{"compound": "triclinic Hg₆SSe₂Te₃", "space_group": "P1, triclinic", "system": "neutral tellurium vacancy (VTe) (site 1 of 3), 36-atom cell, from the pure elements", "method": "PBEsol", "E_f [eV]": 1.53}
{"compound": "HfScNi2Al10", "space_group": "I4/mmm", "method": "r2SCAN", "mean atomic volume [Å3/atom]": 15.9}
{"compound": "tetragonal Cu₂LaP₂(100) surface", "space_group": "I4/mmm, tetragonal", "system": "7.7 Å film", "method": "r2SCAN", "electron work function [eV]": 4.10}
{"compound": "rhombohedral CdPbSeTe", "space_group": "R3m, rhombohedral", "method": "MS1", "calculated widest gap in the density of states around E_F [eV]": 1.500, "calculated HOMO-LUMO energy gap ΔE_HL [eV]": 1.500}
{"compound": "Fe2Ge", "space_group": "I4/mmm", "method": "MACE-MPA-0 (machine-learned potential)", "G_VRH [GPa]": 55.19, "modulus of elasticity (Hill average) [GPa]": 148.2, "C11 [GPa]": 179.2, "C12 [GPa]": 156.0, "C13 [GPa]": 124.6, "C33 [GPa]": 253.5}
{"compound": "ZnPt₆La₂", "system": "(0001) surface slab, about 12 Å thick (on the ordered crystal's own axes), with Ir for the outermost Pt", "method": "mBEEF", "electron work function [eV]": 5.64}
{"compound": "Cd8STe7", "space_group": "Amm2", "method": "r2SCAN", "calculated widest gap in the density of states around E_F [eV]": 0.992, "calculated HOMO-LUMO energy gap ΔE_HL [eV]": 0.992}
{"compound": "tetragonal Zn₂CdSeTe₂", "space_group": "I-4m2, tetragonal", "method": "HSE06", "formation energy [eV/atom]": -0.66}